| formula | case | functional | remark | C_Q (e²qQ/h) of ¹⁷O [MHz] |
|---|---|---|---|---|
| a-InGaZnO4 cooled at a rate of 3 × 10¹² K/s | O atom (bonded to 1 In, 1 Ga and 2 Zn; 3.07 Å from the defect) at an O vacancy (charge +2; the missing O was bonded to 1 In, 1 Ga and 2 Zn; nearest metals Zn at 2.1 Å, Zn at 2.3 Å, In at 2.5 Å, Zn at 3.0 Å and Ga at 3.1 Å) | LAK on r²SCAN geometries | such values missed their lab check; a learned potential made the glass; includes a lasting rearrangement of the glass | -1.38 |